At the PBEsol level, the neutral Li$_{\mathrm{i}}$ defect in ilmenite-type LiTaO$_{3}$ (supercell size: 40 atoms) shows a total magnetization of the cell of 1 μ_B and a largest local magnetic moment (spin contribution) of 0.092 μ_B.
According to PBE0, the In$_{\mathrm{Sn}}$ defect in SnMoS$_{4}$ (P-6m2) (25% In-doped) has a theoretical width of the largest electronic gap close to E$_{F}$ of 0.824 eV and a theoretical energy of the lowest unoccupied state relative to the highest occupied state of 0.000 eV.
At the MEAM (force field) level, the (100) surface of CoCu4 (C2/m) (10.9 Å film) shows a surface energy γ of 1.4 J/m².
At the PW91 level, Pd (Fm-3m) shows a density of states within about 0.2 eV of the Fermi energy of 2.115 states/eV per atom and a mean carrier speed at the Fermi energy of 2.939 10⁵ m/s.
At the r²SCAN+D3(BJ) level, a 2D sheet of γ-GaSe (R3m) (1-layer) shows an ionisation energy of 6.1 eV. Experimentally, GaSe (phase not stated) has an ionisation energy of 5.4 eV.
At the PBE level, ordered Na$_{0.25}$Li$_{0.75}$NbO$_{3}$ (R3) shows a conduction-band effective mass of 2.34 m_e.
According to r²SCAN+D3(BJ)-ATM, the pyrite-type IrO$_{2}$(110) surface (5.2 Å thick) (remark: doubtful: the cells may differ in a second way, such as a distortion that only some of them made, so their differences needn't come from the stated change) has a density of states within about 0.2 eV of the Fermi energy of 0.311 states/eV per atom.
According to PBE, ordered Ba$_{0.5}$Sr$_{0.5}$TiO$_{3}$ (R3m) has a theoretical electronic band gap of 2.2 eV. Experimentally, Ba0.5Sr0.5TiO3 (alloy, Pm-3m) has an optical gap of 3.96 eV (film).
According to rev-vdW-DF2, the Cr$_{\mathrm{Pt}}$ defect in TaPtSe$_{4}$ (P-3m1) (1 out of 4) has a unit-cell edge length a of 3.573 Å, a c-axis length of 11.83 Å, a ⟨d⟩ from the doped site to its 6 NNs of 2.495 Å and a relative change in volume per atom of -1.706 %.
At the HSE06@PBE level, the ordered ZnSe$_{0.5}$Te$_{0.5}$(11-20) surface (R3m) (4.2 Å thick) shows a theoretical electronic band gap of 3.2 eV. Measurements on bulk ZnSe0.5Te0.5 (alloy, F-43m) find a band gap of 2.12 eV.
According to PBEsol, the (10-10) facet of silver subfluoride (Ag$_{2}$F) (P-3m1) (7.6 Å thick) has a surface energy γ of 0.7 J/m².
At the LDA level, a neutral Ta vacancy in alpha-Ta2C (P-3m1) (27-atom cell) shows a density of states within about 0.4 eV of the Fermi energy of 0.437 states/eV per atom.